Calculations on a surface Hf atom (bonded to 6 O, and to O of the adsorbate; 1.1 Å below the adsorbate-free surface's top heavy atom) beside reacted hexafluoroacetylacetone (enol) (split into C5HF6O2 (on Hf) and H (on O)) on hydroxylated (001) face of monoclinic-phase HfO2 bearing 7.6 bridging OH groups per square nanometer (adsorption density 0.95 nm⁻²) with HSE06 ΔSCF on r2SCAN+rVV10 geometries (remark: its lab check passed, but had no case like this; its calibration, in a metal, may not carry over; other products may be lower; less sure for a transition metal in a compound) yield a Hf 4f7/2 core-level binding energy (CLBE, from the surface's pre-adsorption vacuum level, aligned to one measured peak) of 21.89 eV.